Simulation summary

## PtPrSi (I41md, no. 109)
r²SCAN results
worst-axis resistivity scaling figure of merit ρ0 × λ: 20.4 ×10⁻¹⁶ Ω m²